Computed values

Formula; Symmetry; System; experimental value; Theory; Remark; Result
zincblende HgTe; -; -; density 8.17 g/cm³; GGA-PBEsol; -; "ρ_calc 7.90 g cm⁻³; signed distance to the hull of all other phases (positive above) -145 meV/atom; electronic density of states at the Fermi level N(E_F) 0.01 per eV per atom"
Mn4Si2Zr(110); P42/mnm; -; -; r²SCAN; -; surface formation energy 1.99 J/m2
InRh3; P63/mmc; -; -; r²SCAN; -; net spin moment 0.00 Bohr magnetons per atom
Ga2Mg3Y; Immm; -; -; r²SCAN; -; ΔH_f -0.34 eV/atom
PdTe5; P2/m; (10-1) surface; -; r²SCAN+rVV10; -; work function 4.75 eV
Y3Bi2Te; P-3m1; -; -; r²SCAN+rVV10; -; ΔH_f -1.30 eV/atom
sulvanite-type Cu3Se4Ta; -; -; -; HSE06; -; net spin moment 0.00 Bohr magnetons per atom
F5Li2Sb; Cm; -; -; r²SCAN, without spin-orbit coupling, over all directions; -; electron band mass 1.41 mₑ
BFe6P; P21/m; -; -; r²SCAN; -; ΔH_f -0.17 eV/atom
O3Rh2; Pbcn; -; -; r²SCAN; -; "phononic thermal conductivity κ_ph parallel to the crystallographic a axis at 300 K from the BTE at the r2SCAN level 44.01 W/m-K; BTE-calculated b-direction phonon thermal conductivity κ_ph at 300 K in r2SCAN 51.94 W/m-K; lattice thermal conductivity along [001] at 300 K obtained by solving the BTE with r2SCAN force constants 50.21 W/m-K; phonon mean free path at 50% cumulative lattice thermal conductivity at 300 K (BTE, r2SCAN) 125.5 nm; directionally averaged lattice thermal conductivity κ_l at 300 K for a monoisotopic composition (Peierls–Boltzmann equation, r2SCAN) 48.81 W/m-K; 4-phonon to total scattering rate ratio for heat-carrying modes (phonon BTE, r2SCAN, 300 K) 2.0 %"
ZrTiCo; Pnma; -; -; r²SCAN; -; "ρ_calc 6.63 g cm⁻³; signed distance to the hull of all other phases (positive above) 43 meV/atom; energy of cohesion 5.26 eV/atom; electronic density of states at the Fermi level N(E_F) 0.87 per eV per atom"
Al2GeMn3; C2/m; -; -; r²SCAN; -; "max. atomic moment 3.23 μB; saturation magnetization 0.00 T; magnitude of the spin polarization at the Fermi level 0.00 %; energy of the lowest non-ferromagnetic order relative to the ferromagnetic state -76 meV per magnetic atom"
F6MnNaRb2; I4/mmm; -; -; r²SCAN; the magnetic order is undecided; "max. atomic moment 3.26 μB; saturation magnetization 0.31 T; energy of the lowest non-ferromagnetic order relative to the ferromagnetic state 0.0 meV per magnetic atom"
AlMnO5Sm; Pbam; gap: HSE06, wavelength: 248, period: 100, width: 30, height: 150; -; r²SCAN+U with the gap of HSE06, with independent particles; -; "n_film(248 nm) 2.50; Im(ñ) of the film at 248 nm 0.75"
Al3Ca3Zn8; Immm; -; -; r²SCAN; -; V/N 18.5 A^3/atom
Sc5In; Cmcm; -; -; GGA-PBEsol; -; ΔH_f -0.20 eV/atom
Bi4STe5(20-1); Cm; -; -; r²SCAN+D4; -; surface formation energy 0.36 J/m2
CrCuO4; P-1; -; -; Boltzmann equation in r²SCAN+U; without scattering by spins; "κ_L,max/κ_L,min at 300 K from the r²SCAN+U phonon BTE 3.77; lattice thermal conductivity along the least conductive direction at 300 K (BTE, r2SCAN+U) 1.79 W/m-K; isotropically averaged lattice contribution to the thermal conductivity at 300 K (DFT+U, r2SCAN functional) 4.50 W/m-K"
Bi2SnSr2; Immm; wavelength: 1550, thickness: 10; -; GGA-PBEsol; -; "colour coordinate b* 0.0; metric chroma (C*) 1; fraction of incident solar radiation absorbed by a flat surface 47 %; luminous transmittance in daylight (10 nm film) 27 %; energy width of the hyperbolic regime 0.57 eV; polarization contrast in reflectance at 1550 nm 51 points"
Hf4MgN5(101); C2/m; -; -; r²SCAN; -; surface formation energy 1.60 J/m2
Ag2GeS2Te; Cc; -; -; HSE06; -; computed lowest direct bandgap 1.39 eV
CuPt-ordered AsGa2P; -; -; -; r²SCAN; -; "r2SCAN-BTE phonon thermal conductivity at 300 K, maximised over all directions 43.44 W/m-K; r2SCAN isotope effect P = (κ_pure − κ_nat)/κ_nat on the lattice thermal conductivity at 300 K 2.86 %"
BaZrTeO6; P-31c; -; -; Boltzmann equation in r²SCAN; -; "coherence fraction κ_C/(κ_P + κ_C) at 300 K from r2SCAN BTE calculations 5.75 %; κ_L anisotropy (max/min) at 300 K from the r²SCAN phonon BTE 1.62; κ_lat along the lowest-conductivity axis (T = 300 K, BTE, r²SCAN) 2.78 W/m-K; mean fractional phonon linewidth at T = 300 K from r²SCAN Boltzmann transport calculations 1.45 %; directionally averaged lattice contribution to the thermal conductivity at 300 K (DFT, r2SCAN) 3.93 W/m-K"
AsGeW(110); C2/m; -; -; r²SCAN; -; surface formation energy 1.56 J/m2